Calculated properties

## Sn2PtS4Se2, neutral vacancy on the selenium sublattice (VSe) (next to 1 Pt and 2 Sn) in a sheet, periodic cell with 27 atoms
r²SCAN+SOC results
theoretical max. energy gap near EF: 1.014 eV
theoretical gap between the highest occupied and lowest unoccupied levels: 1.014 eV

## Ta2NbAl2 [P4/mbm], (100) surface, 13.9 Å film
PET-MAD-S 1.6 (machine-learned potential) results
E_surf: 2.84 J m⁻²

## Y3Ag2Al (10-10) surface [P-3m1], 8.7 Å thin film
DFT (PBEsol) results
theoretical bandgap: 0.00 eV

## Si5C7 [Pm]
r2SCAN meta-GGA results
length of lattice vector a: 5.305 Å
b-axis length: 3.013 Å
c: 7.487 Å